DFT results

Fe$_2$Rh (I4/mmm) by DFT-r2SCAN → magnetic moment 2.3 μB per atom
Sr$_7$Ni$_2$Pd$_{15}$ (P-3m1) by DFT-r2SCAN (remark: the magnetic order is undecided) → magnetic moment 0.0 μB per atom
Ba$_2$PF (C2/m) by DFT-r2SCAN → magnetic moment 0.0 μB per atom
GaZr$_3$N$_5$ (Cm) by DFT-r2SCAN (remark: the magnetic order is undecided) → magnetic moment 0.0 μB per atom
BaCr5Fe3 (C2/m) by DFT-r2SCAN → magnetic moment 0.0 μB per atom
Cr$_3$GaC (Cmcm) by DFT-r2SCAN → magnetic moment 0.0 μB per atom
Sn2NbSiS6 (P-1) by r2SCAN+rVV10 → magnetic moment 0.0 μB per atom
Cr$_4$Sb$_2$P$_3$ (P2$_1$) by r2SCAN+rVV10 → magnetic moment 0.0 μB per atom
Rh2O3(II)-type Al$_2$O$_3$ by DFT-r2SCAN → magnetic moment 0.0 μB per atom
CaRuO$_5$ (P1) by DFT-r2SCAN (remark: the magnetic order is undecided) → magnetic moment 0.0 μB per atom
Sr$_8$YV$_3$O$_{16}$ (I4/m) by r2SCAN+U → magnetic moment 0.0 μB per atom
Fe$_2$Cr$_2$O$_9$ (C2/m) by r2SCAN+U+rVV10 → magnetic moment 0.0 μB per atom